We ran RPBE on a Cl-for-Te substitution (Cl_Te) in trigonal PtSTe (P-3m1) (1 in 8) (remark: doubtful: it includes the strain energy of another functional's geometry) and found that its ΔE_sub is -0.28 eV.

We ran PET-OMat-S (machine-learned potential) on Bi substituting for Se (next to 3 Mo) in WMoSe2Te2 (P3m1) (1 in 8) (remark: doubtful: it includes the strain energy of another functional's geometry) and found that its ΔE_sub is 1.69 eV.

When Ga substituting for In in zinc-blende InSb (F-43m) (1 in 16) is calculated with MACE-MPA-0 (machine-learned potential), the ΔE_sub is -0.07 eV.

We ran r2SCAN+rVV10 on an In-for-Si substitution (In_Si) (site 3 of 4) in rhombohedral ordered Sn0.2Si0.8C (R3m) (1 in 16) (remark: doubtful: it includes the strain energy of another functional's geometry) and found that its ΔE_sub is 3.62 eV.